crystal  symmetry  system  method  remark  result
ZrNbN2  P4/mmm  +2% [001] uniaxial strain, lateral dimensions fixed  GGA-PBEsol  doubtful  strain energy 7.588 meV per atom
ordered In0.5Ga0.5Te  I222  +2% equibiaxial strain in (010), other strain components zero  GGA-PBEsol  -  strain energy 4.666 meV per atom; mean in-plane normal stress in the tension-positive convention 1.269 GPa
TaNbC  P-3m1  (11-20) biaxial strain, ε = +1.5%  DFT-LDA  -  strain energy 9.379 meV per atom; mean in-plane normal stress in the tension-positive convention 7.492 GPa
anhydrite (CaSO4)  Cmcm  (001) biaxial strain, ε = -2.4%  PET-OMat-S (machine-learned potential)  -  strain energy 7.537 meV per atom; mean in-plane normal stress in the tension-positive convention -4.090 GPa
rock-salt PbSe  Fm-3m  +1.6% biaxial strain in the (110) plane, other dimensions held  PET-OMat-S (machine-learned potential)  -  strain energy 4.804 meV per atom; mean in-plane normal stress in the tension-positive convention 1.578 GPa
hexagonal BN  -  uniaxial strain ε = +1.5% along [1-100]  GFN1-xTB (tight binding)  -  strain energy 4.894 meV per atom; uniaxial stress (tension positive) 11.32 GPa
ordered AlP0.2As0.8  R3m  +1% equibiaxial strain in (0001), other strain components zero  PET-OMat-S (machine-learned potential)  -  strain energy 2.474 meV per atom; mean in-plane normal stress in the tension-positive convention 1.679 GPa
Si3GeC2  Cc  +1.2% biaxial strain in the (001) plane  CHGNet 0.3.0 (machine-learned potential)  -  strain energy 3.409 meV per atom; mean in-plane normal stress in the tension-positive convention 3.354 GPa
Ba2LaNbO6  C2/m  (010) biaxial strain, ε = +1.5%  PET-OMat-S (machine-learned potential)  -  strain energy 4.689 meV per atom; mean in-plane normal stress in the tension-positive convention 2.916 GPa
Li2GaAlO4  Pc  +3% biaxial strain in the (001) plane  MACE-MPA-0+D3(BJ) (machine-learned potential)  -  strain energy 10.19 meV per atom; mean in-plane normal stress in the tension-positive convention 4.986 GPa
CuAu-ordered Ga0.5Al0.5As  P-4m2  (001) biaxial strain, ε = +1%  SCAN  -  strain energy 1.746 meV per atom; mean in-plane normal stress in the tension-positive convention 1.173 GPa
RuPd2NiSi4  Pm  uniaxial strain ε = +2.4% along [100]  MACE-MPA-0 (machine-learned potential)  -  strain energy 4.637 meV per atom; uniaxial stress (tension positive) 4.365 GPa
ordered K3Ta0.5Nb0.5Se8  C2  (001) biaxial strain, ε = -2%  GGA-PBE  -  strain energy 1.835 meV per atom; mean in-plane normal stress in the tension-positive convention -0.457 GPa
Sn7Ge3Si2  P3m1  uniaxial strain ε = -2.4% along [1-100]  GGA-PBE  -  strain energy 2.481 meV per atom; uniaxial stress (tension positive) -1.333 GPa
Hf3Zr2C2N3  Cm  (100) biaxial strain, ε = -3%  PET-OMAD-S (machine-learned potential)  -  strain energy 33.63 meV per atom; mean in-plane normal stress in the tension-positive convention -15.69 GPa
rock-salt InSb  Fm-3m  (001) biaxial strain, ε = +1.5%  rSCAN  doubtful  strain energy 3.677 meV per atom